Computed values

optB88-vdW run on ordered TaWGe₀.₅Si₃.₅ [Imm2, orthorhombic], neutral silicon vacancy (V_Si) (site 4 of 7), supercell of 24 atoms finished: DOS near EF (about ±0.4 eV) = 0.382 states/eV per atom
DFT (LDA) run on (110) NiPtFe₂ surface [Pmmm, orthorhombic], d_slab = 6.3 Å finished: work function φ = 5.16 eV
DFT-PBEsol run on silicon dioxide, (100)-cut slab, thickness ≈ 8 Å, Se substituted for the outermost O finished: EA = 2.38 eV
DFT-PBE run on In2Si2O7 [C2/m] finished: calculated minimum direct band gap = 2.691 eV
MACE-MPA-0 (machine-learned potential) run on zirconium germanate [Cmmm, orthorhombic] finished: G_Hill = 96.34 GPa, E_Hill = 248.4 GPa, Poisson's ratio (Voigt–Reuss–Hill average) = 0.289, longitudinal wave velocity of the polycrystalline aggregate = 7.707 km/s, transverse wave speed cT in a polycrystalline solid = 4.198 km/s, θD from elastic constants = 617.0 K
DFT-PBEsol run on (11-20) ordered Sc₀.₅Ga₀.₅N surface [P3m1, trigonal], d_slab = 6.7 Å finished: calculated energy band gap = 2.03 eV
DFT-PBE run on VNbTi₂O₈ [Immm, orthorhombic] finished: DOS near EF (about ±0.4 eV) = 0.349 states/eV per atom, spin polarisation in the vicinity of the Fermi level = 79.46 %, maximum site-projected spin moment = 1.553 μB, E_mix (ref. TiVO₄ and TiNbO₄, both Cmmm) = -38.79 meV/atom
DFT-PBEsol run on Cd₅MgS₆ [P31m, trigonal] finished: max. Γ phonon freq. (computed cell) = 334.6 cm^-1, E_mix (ref. CdS and MgS, both P63mc) = 0.913 meV/atom
HSEsol run on (010) ordered Sc₀.₇₅Al₀.₂₅N surface [C2/m, monoclinic], d_slab = 4.7 Å finished: EA = 2.75 eV
PBE0@PBE run on HfZrSe4 [C2/m], sheet, 2 layers (remark: doubtful: the step to a band edge, which was taken from another method's bands, may not hold here) finished: calculated minimum direct band gap = 1.781 eV
DFT (LDA) run on GeSiO4 [I41md], B substituting for Ge, 1 in 6 (remark: doubtful) finished: net spin magnetic moment per cell = 0.202 μB, maximum site-projected spin moment = 0.057 μB
DFT-PBEsol run on (0001) A-type yttria surface [P-3m1, trigonal], d_slab = 17.3 Å finished: surface formation energy = 0.86 J/m2 [experimental value: Y2O3 (cubic, Ia-3): mean surface energy 1.66 J/m² (surface enthalpy)]
DFT (r2SCAN) run on HfNbSe4, sheet finished: DOS near EF (about ±0.4 eV) = 0.407 states/eV per atom
DFT-PBEsol run on (10-10) ZrSiC₂ surface [P6₃mc, hexagonal], d_slab = 5.7 Å finished: EA = 2.95 eV
DFT-PBEsol run on SnSiGe2 [P3m1] finished: unit-cell edge length a = 4.104 Å, c = 6.808 Å
PBE+D3(BJ) run on MoZrS₄ [Pmmn, orthorhombic], free-standing 2D crystal, 1-layer-thick film finished: work function φ = 6.14 eV
rev-vdW-DF2 run on WTeSe [C2/m], sheet, 1 layer finished: electron band mass = 0.34 m0
DFT-PBEsol run on FeMoSi2 [P21], (001) surface, 14.0 Å film finished: work function φ = 3.93 eV
PBE+D3(BJ) run on Sn₃TiS₄Se₄ [P3m1, trigonal] finished: unit-cell edge length a = 3.684 Å, c = 23.47 Å
DFT (r2SCAN) run on BiScSn₂Sb₂Te₈, free-standing 2D crystal (remark: doubtful) finished: EA = 4.42 eV
DFT (LDA) run on (10-10) rubidium graphite surface [P6/mmm, hexagonal], d_slab = 4.3 Å finished: calculated energy band gap = 0.00 eV [experimental value: bulk RbC8 (Fddd): band gap 0 eV (a metal, no gap)]
WC run on rock-salt titanium mononitride finished: DOS near EF (about ±0.2 eV) = 0.404 states/eV per atom, average band velocity magnitude at EF = 7.306 10⁵ m/s
DFT (r2SCAN) run on Os₂LaSi₂ [I4/mmm, tetragonal] finished: mean atomic volume = 18.0 Å3/atom
DFT-PBE run on (11-20) AlBN₂ surface [P3m1, trigonal], d_slab = 8.6 Å finished: calculated energy band gap = 2.68 eV
DFT (LDA) run on ordered Zr₀.₅Ti₀.₅Si₂ [Pmmn, orthorhombic] finished: mean atomic volume = 14.9 Å3/atom
hybrid DFT (HSE06) run on tungsten diselenide, neutral selenium vacancy (V_Se) in a sheet, supercell of 36 atoms (remark: doubtful) finished: EA = 3.73 eV
DFT (LDA) run on YSc2N3 [P-3m1], (10-10) surface, 11.2 Å film finished: average nearest-neighbor distance ⟨dNN⟩ = 2.119 Å, extent of the slab's atomic coordinates along the surface normal = 9.698 Å, smallest interatomic separation = 1.976 Å
DFT (LDA) run on manganese chromite [I4₁md, tetragonal], neutral chromium vacancy (V_Cr), pure-element reservoirs, 28-atom supercell (remark: doubtful: it includes the strain energy of another functional's geometry) finished: energy of formation = 3.26 eV
PET-OMat-S (machine-learned potential) run on dicesium trisulfide [Cc, monoclinic], selenium at the sulfur position (Se_S) (4-fold site), 1 in every 18 substituted finished: ΔE_sub = 0.03 eV
rev-vdW-DF2 run on boron nitride [P-6m2, hexagonal], free-standing 2D crystal, 4-layer finished: cleaving energy = 0.39 J/m2
DFT-PBEsol run on (10-10) diiron silicide surface [P-3m1, trigonal], d_slab = 10.1 Å finished: work function φ = 4.69 eV
DFT-PBEsol run on C [Fd-3m], neutral C vacancy, 54-atom cell, from the pure elements finished: energy of formation = 6.20 eV [experimental value: C (graphite, P63/mmc): vacancy formation energy 7 eV (experimental estimate)]